Computed values

1. LaAlH₆ (Fm3̄m, #225): DFT (PBEsol) lowest zone-center optical phonon frequency (negative if imaginary) -279.9 1/cm